{"compound": "rock-salt GaTe", "space_group": "Fm-3m", "system": "+6.75% shear strain between [001] and [110]", "method": "HSE", "DOS near E_F (about ±0.2 eV) [states/eV per atom]": 0.385, "average v_F [10⁵ m/s]": 11.29, "τ [GPa]": 0.663}